rev-vdW-DF2 run on Cp adlayer on Al-terminated NiAl(100), A = 1.0 nm² (remark: not checked against measurements; a forced packing, past saturation) finished: integral formation energy per adsorbate at 5.0 nm⁻², CH₄(g)/H₂(g) references = 5.18 eV, integral formation energy per adsorbate at 6.0 nm⁻², CH₄(g)/H₂(g) references = 5.67 eV
RPBE//rev-vdW-DF2 run on Al(CH₃) adlayer on the Rh(100) surface, A = 1.16 nm² (remark: not checked against measurements; the surface itself rearranges; a forced packing, past saturation) finished: average formation energy per adsorbate at a coverage of 13.8 nm⁻², relative to bulk Al and gas-phase CH₄ and H₂ = 0.54 eV